rVV10 run on TaW4S9Te in R3m, neutral W vacancy (site 2 of 4), 45-atom cell, from the pure elements finished: ΔEf = 4.75 eV
HSE run on thallium metaperiodate in #88, neutral oxygen monovacancy, 24-atom simulation cell, with respect to the elemental phases (remark: doubtful: it includes the strain energy of another functional's geometry) finished: ΔEf = -0.33 eV
vdW-DF3-opt1 run on CaZn2 in #194, neutral zinc monovacancy (6-fold site), Zn-rich limit, 36-atom supercell (remark: doubtful: it includes the strain energy of another functional's geometry) finished: ΔEf = 1.52 eV
PET-OMat-S+D3(BJ) (machine-learned potential) run on HfS3TeZr in #10, neutral hafnium monovacancy (12-fold site), 24-atom simulation cell, with respect to the elemental phases finished: ΔEf = 5.31 eV
SevenNet-l3i5 (machine-learned potential) run on Ge4Ir3Pt in #6, neutral iridium monovacancy (site 1 of 3), 32-atom simulation cell, with respect to the elemental phases finished: ΔEf = 0.46 eV
GGA-PBEsol run on monoclinic C5V6 in #12, neutral vanadium monovacancy (site 2 of 2), V-rich limit, 33-atom supercell finished: ΔEf = 4.66 eV
HSE run on ordered InAs0.25Sb0.75 in #6, neutral antisite antimony on the indium sublattice (site 1 of 4), 32-atom simulation cell, with respect to the elemental phases (remark: doubtful: it includes the strain energy of another functional's geometry) finished: ΔEf = 1.81 eV
GGA-PBEsol run on CTi2V in #194, neutral antisite vanadium on the titanium sublattice, 32-atom simulation cell, with respect to the elemental phases (remark: doubtful: the cells may differ in a second way, such as a distortion that only some of them made, so their differences needn't come from the stated change) finished: ΔEf = 0.11 eV